Computed values

[rev-vdW-DF2 with HSE06 band edges] ferroelectric orthorhombic hafnia, Sc_Hf defect, atoms exchanged with reservoirs of the pure elements (remark: not checked against measurements): defect formation energy E^f for a mid-gap Fermi level = 0.47 eV, ground-state defect charge for EF − EV = Eg/2 = -1 e
[ωB97M-V on a saddle from the learned potential OrbMol-v2] the gas-phase oxygen transfer Ru(C2H5)Cp(CO) + N2O → RuO(C2H5)Cp(CO) + N2 (remark: not checked against measurements; DFT didn't confirm this saddle): transition-state electronic energy relative to the separated reactants (triplet path, step 2 of 2) = 98.7 kJ/mol
[scalar-relativistic ωB97M-V] isolated neutral He–La diatomic system, lowest state found, referenced to the free atoms (remark: not checked against measurements): interatomic potential energy U(r) at r = 2.4 Å = 0.239 eV, interatomic potential energy U(r) at r = 2.6 Å = 0.183 eV, interatomic potential energy U(r) at r = 2.8 Å = 0.147 eV, interatomic potential energy U(r) at r = 3 Å = 0.115 eV, interatomic potential energy U(r) at r = 3.25 Å = 0.079 eV
[HSE] In4Li5 [P-3m1], r2SCAN-optimized geometry: (ρ₀λ)_a, constant mean free path = 24.6 ×10⁻¹⁶ Ω m², ρ₀λ product along c (constant mean free path approximation) = 24.2 ×10⁻¹⁶ Ω m², resistivity scaling figure of merit ρλ (constant-λ approximation, from orientation-averaged σ) = 24.5 ×10⁻¹⁶ Ω m²
[LDA] perovskite-type CaTiO3 co-doped on the Ti sublattice with 1 Sc and 1 Ta per 8 formula units, most favorable arrangement found, cell and ions relaxed, space group P1, referred to pseudo-cubic axes a ≤ b ≤ c (remark: the same calculation in PBEsol on the r2SCAN+rVV10 structure missed its lab check): ε∞,aa = 5.82, high-frequency dielectric constant along b = 5.85, high-frequency dielectric constant along c = 5.85
[r²SCAN] low-density a-InGaZnO4 model with ρ = 4.75 g·cm⁻³, O atom (bonded to 2 In and 2 Ga; 3.35 Å from the defect) at an O vacancy (charge 0; the missing O was bonded to 1 In, 1 Ga and 1 Zn; nearest metals In at 1.7 Å, Ga at 1.7 Å, Zn at 2.4 Å, Ga at 3.0 Å and Zn at 3.7 Å) (remark: not checked against measurements; a learned potential made the glass; with the core hole its sign may differ): initial-state contribution to the O 1s binding energy shift from the average over O atoms in the defect-free film = 0.15 eV, initial-state O 1s core-level binding energy shift relative to the same atom in the defect-free structure = -0.20 eV
[r2SCAN+rVV10] a-Si3N4 slab terminated by NH2 (4.3 nm⁻²) and NH (4.3 nm⁻²), MoCl5 adsorbed on a full inhibitor layer of benzotriazole (bound by benzotriazole + NH2* → C6H4N3* + NH3; 3.4 per nm²), supercell area of 1.16 nm² (remark: one patch of a glass that a learned potential made; the slab has a lower form): smallest separation between an Cl atom of the molecule and an H atom of an inhibitor = 2.80 angstrom, h(Mo) of the precursor above the uppermost heavy atom of the unperturbed layer = 0.8 angstrom, net Bader charge of the adsorbed molecule = -0.18 e
[rev-vdW-DF2//r2SCAN+rVV10] clean W(110) surface, HfCl4 adsorbed on a full inhibitor layer of hexanethiol (bound by HexSH → C6H13S* + ½ H2; 6.1 per nm²), less one molecule per cell,, supercell area of 1.48 nm² (remark: not checked against measurements; the reference layer relaxed to a lower form): molecular adsorption energy, E(surface + molecule) − E(surface) − E(molecule) = -0.44 eV
[HSE] near-interfacial V_O in an amorphous HfO2/InGaZn4O7 bilayer, both layers amorphous, layer: amorphous InGaZn4O7, distance from interface 1: 4.0 Å, bonded atoms: 1 In + 3 Zn (remark: one site in one model; shallow levels aren't counted; a nearby site is lower; a lower state of another sort isn't counted; a lower structure may be missing): thermodynamically stable charge state with EF at the valence band maximum of amorphous InGaZn4O7 = 2 e, q at EF = E_CBM of amorphous InGaZn4O7 = 0.00 e
[RPBE//rev-vdW-DF2] adlayer of MeCp on Si-terminated PtSi(011) (axes b < a < c), A = 1.58 nm² (remark: not checked against measurements): adsorbate formation energy averaged over the layer, 0.6 nm⁻², with chemical potentials set by CH4(g) and H2(g) = 6.80 eV, adsorbate formation energy averaged over the layer, 1.3 nm⁻², with chemical potentials set by CH4(g) and H2(g) = 6.85 eV, adsorbate formation energy averaged over the layer, 1.9 nm⁻², with chemical potentials set by CH4(g) and H2(g) = 6.90 eV, adsorbate formation energy averaged over the layer, 2.5 nm⁻², with chemical potentials set by CH4(g) and H2(g) = 6.96 eV, adsorbate formation energy averaged over the layer, 3.2 nm⁻², with chemical potentials set by CH4(g) and H2(g) = 7.12 eV, adsorbate formation energy averaged over the layer, 5.1 nm⁻², with chemical potentials set by CH4(g) and H2(g) = 7.64 eV
[r2SCAN + transition-state theory with r2SCAN vibrations] AlZr [Cmcm], at stoichiometry (remark: this method missed its lab check on diffusion in compounds; a lower path may exist): activation energy for net-transport (non-tracer) diffusion of Al along the c axis at 300 °C = 3.29 eV, base-10 logarithm of the net-transport diffusion coefficient of aluminum along [001], as distinct from its tracer value, in cm²/s at 100 °C = -45.4, base-10 logarithm of the net-transport diffusion coefficient of aluminum along [001], as distinct from its tracer value, in cm²/s at 300 °C = -29.9, base-10 logarithm of the net-transport diffusion coefficient of aluminum along [001], as distinct from its tracer value, in cm²/s at 400 °C = -25.6, D0 of Al for net transport (not tracer), ∥ c = 0.1 cm²/s, activation volume ΔV* of the net-transport diffusion coefficient of Al along c (not the tracer coefficient) = 0.62 atomic volumes
[rev-vdW-DF2//r2SCAN+rVV10] Cl-passivated Si(110), neutral Ga atom on Si's site, surface supercell of 1.25 nm² (remark: r2SCAN+rVV10 missed its lab check; includes the strain of a crowded layer): segregation energy, 6th atomic layer → first (top) atomic layer (negative = favourable) = 0.07 eV, segregation energy from the sixth atomic layer to the second atomic layer, negative if favourable = -0.01 eV, segregation energy from the 6th to the 3rd atomic layer, negative if favorable = -0.05 eV, fourth-layer segregation energy, referenced to the sixth layer, negative if favourable = -0.06 eV, segregation energy from the sixth atomic layer to the top atomic layer, with that site's Cl gone to the gas as ½ Cl2 (negative if favourable) = 0.98 eV
[ωB97X-D3(BJ)] abstraction reaction SiH3N(CH3)2 + O → SiH2N(CH3)2 + OH in the gas phase: r(Si–H) of the reacting bond in the first reactant = 1.49 angstrom, Mayer's bond order for the reacting silicon-hydrogen bond in the first-listed reactant = 0.95, Hirshfeld atomic charge on silicon in reactant 1 = 0.34 e
[rev-vdW-DF2//r2SCAN+rVV10] MeOH adsorbed on amorphous Al2O3 with 7.2 OH per nm², coverage 0.90 per nm², intact (remark: not checked against measurements; one small patch, and a learned potential made the glass; the surface is metastable, as it has a lower form): adsorption energy (negative if bound) = -0.98 eV
[rev-vdW-DF2] adlayer of TaCp on Al-terminated Al3Ta(110), A = 1.86 nm²: work function at an adsorbate density of 4.3 nm⁻² = 3.58 eV, adsorbate Bader charge, averaged over the adlayer, at 4.3 adsorbates/nm² = -0.17 e
[harmonic transition-state theory on r2SCAN+rVV10//rev-vdW-DF2] Si3H8* → SiH3SiH2SiH2* + H* on O-precovered, Si-terminated tetragonal MoSi2(112) (12.1 O/nm²), A = 1.24 nm² (remark: the same calculation in rev-vdW-DF2 missed its lab check on clean surfaces' barriers; the surface itself rearranges; the layer has a lower arrangement that the search missed; may include a further rebuilding of the surface; the saddle is mainly another motion than the bond's breaking): log10 of the forward rate coefficient in s⁻¹ at 200 °C = 5.2, log10 of the forward rate coefficient in s⁻¹ at 300 °C = 6.4, log10 of the forward rate coefficient in s⁻¹ at 400 °C = 7.2, log10 of the site-normalized backward rate constant in s⁻¹ at unit coverages, 300 °C = 3.4
[rev-vdW-DF2] nitrogen adatom on fluorine-precovered iridium (211) (11.0 × 10¹⁴ F atoms/cm²), A = 1.09 nm² (remark: this method missed its lab check on clean surfaces; the layer rearranges into a higher form than its reference, and a lower one may exist): energy of formation from NH3(g) and H2(g) = 1.64 eV, E_ads − E_ads(clean surface), positive if weaker = 1.44 eV
[DD-RSH-CAM] wurtzite gallium nitride [P63mc], Si_i defect (remark: a further charge may be stable; a lower state may be missing; this method missed its lab check): maximum stable charge state = 4 e, lowest stable charge state q = 0.00 e
[r2SCAN+rVV10] a shorted capacitor of tetragonal (P4mm) PbTiO3 (001) between RuO2-ended SrRuO3(001) electrodes, 17 cation planes thick, ending in PbO, at -3% biaxial strain, cubic perovskite SrRuO3 strained to fit the film, abrupt single-domain model, at the interface that the polarization points toward (remark: not checked against measurements): areal number density of film O to electrode Ru contacts = 7.1 per nm², d_min(O_film–Ru_electrode) = 2.36 angstrom, average length of interfacial contacts between O atoms of the film and Ru atoms of the electrode = 2.36 angstrom, areal number density of film Pb to electrode O contacts = 28.3 per nm², d_min(Pb_film–O_electrode) = 2.49 angstrom, average length of interfacial contacts between Pb atoms of the film and O atoms of the electrode = 2.49 angstrom
[PBE0-D3(BJ)//ωB97X-D3(BJ)] reaction Si(SiCl3)(g) + e⁻ → Si⁻(g) + SiCl3(g) (remark: not checked against measurements): thermodynamic threshold energy at 0 K = 1.36 eV
[r2SCAN+rVV10//rev-vdW-DF2] CH3NHCCH2/Ni(111) adsorption system (remark: the same calculation in rev-vdW-DF2 missed its lab check): formation energy w.r.t. CH4(g) + NH3(g) + H2(g) = 2.86 eV
[ωB97M-V//PBE0-D3(BJ)] the gas-phase reaction InH2(iBu) → InH + isobutane (remark: not checked against measurements): ΔrH(298 K) = -19.9 kJ mol⁻¹, ΔG_rxn at 298 K and 1 bar = -57 kJ mol⁻¹, ΔG_rxn at 500 K and 1 bar = -83 kJ mol⁻¹, ΔG_rxn at 700 K and 1 bar = -108 kJ mol⁻¹
[ωB97X-D3(BJ)] gaseous YCl3(CO), name: carbonyltrichloroyttrium: Y Hirshfeld charge = 0.70 e, Hirshfeld partial charge on each chlorine atom = -0.30 e, charge on the carbonyl ligand from Hirshfeld population analysis = 0.20 e
[ωB97X-D3(BJ)] TS of the oxidative addition Co(CO)2(NO)(g) + HCl(g) → CoHCl(CO)2(NO)(g), reaction path with spin multiplicity 1 (remark: spin-contaminated): Cl-H distance (breaking bond) = 1.76 angstrom, Mayer bond order (MBO) of the Cl–H bond being broken = 0.28, Co···Cl separation in the nascent bond = 2.28 angstrom, Co–Cl Mayer bond order (forming bond) = 0.71, Co···H separation in the nascent bond = 1.49 angstrom, Co–H Mayer bond order (forming bond) = 0.58